We ran DFT (PBEsol) on randomly distributed O interstitials in Ni3Al (space group Pm-3m) (5.8 per 100 lattice sites, begun with parallel moments) and found that its closest O···O contact is 2.47 angstrom, its minimum O–Al nearest-neighbor distance is 1.87 angstrom, its minimum O–Ni nearest-neighbor distance is 1.83 angstrom, its closest Al···Al contact is 3.20 angstrom, its minimum Al–Ni nearest-neighbor distance is 2.30 angstrom and its closest Ni···Ni contact is 2.37 angstrom.